rhombohedral La8As3P3N [R-3m, no. 166], neutral La-site vacancy (6-fold site), 30-atom cell by r2SCAN meta-GGA => density of states within about 0.4 eV of the Fermi level 0.353 states/eV per atom